DFT results

## V2TaMoSi4 (Pmm2)
DFT (PBEsol) results
remark: without LO-TO splitting
highest phonon wavenumber at q = 0 (without LO–TO splitting): 433 cm^-1

## KCu3O2 (P-3m1)
MACE-MPA-0 (machine-learned potential) results
remark: without LO-TO splitting
highest phonon wavenumber at q = 0 (without LO–TO splitting): 583 cm^-1

## Pb7CdTe8 (Pmmm)
PET-OMAD-S (machine-learned potential) results
remark: without LO-TO splitting
highest phonon wavenumber at q = 0 (without LO–TO splitting): 122 cm^-1

## Na2HfWO6 (R-3)
r2SCAN meta-GGA results
remark: without LO-TO splitting
highest phonon wavenumber at q = 0 (without LO–TO splitting): 939 cm^-1

## CaZnSn (P6_3mc), under 1.5 GPa pressure
DFT-LDA results
remark: without LO-TO splitting
highest phonon wavenumber at q = 0 (without LO–TO splitting): 241 cm^-1

## Cu2Si (P4/nmm)
DFT (PBEsol) results
remark: without LO-TO splitting
highest phonon wavenumber at q = 0 (without LO–TO splitting): 351 cm^-1

## InGa4AlN6 (P3m1)
GFN1-xTB (tight binding) results
remark: without LO-TO splitting
highest phonon wavenumber at q = 0 (without LO–TO splitting): 529 cm^-1

## Hf2SnS3Te3 (P3m1)
r2SCAN+rVV10 results
remark: without LO-TO splitting
highest phonon wavenumber at q = 0 (without LO–TO splitting): 302 cm^-1

## Ni2CuAl (I4/mmm)
MACE-MPA-0 (machine-learned potential) results
remark: without LO-TO splitting
highest phonon wavenumber at q = 0 (without LO–TO splitting): 297 cm^-1

## NaNiO2 (P2_1/c), strained +3% in shear between [100] and [010]
DFT (PBEsol) results
remark: without LO-TO splitting
highest phonon wavenumber at q = 0 (without LO–TO splitting): 555 cm^-1

## MnFeZn4 (P4/mmm)
HSEsol results
remark: doubtful; without LO-TO splitting
highest phonon wavenumber at q = 0 (without LO–TO splitting): 234 cm^-1

## CsRbTe (P4/nmm)
r2SCAN meta-GGA results
remark: without LO-TO splitting
highest phonon wavenumber at q = 0 (without LO–TO splitting): 81 cm^-1